At the PBEsol+SOC level, orthorhombic HgCu$_{2}$SiSe$_{2}$S$_{2}$ in Fmm2, no. 42 (remark: doubtful: it includes the strain energy of another functional's geometry) shows a ΔE$_{mix}$ vs. I$\bar{4}$2m Cu$_{2}$HgSiS$_{4}$ and I$\bar{4}$2m Cu$_{2}$HgSiSe$_{4}$ of 7.069 meV/atom.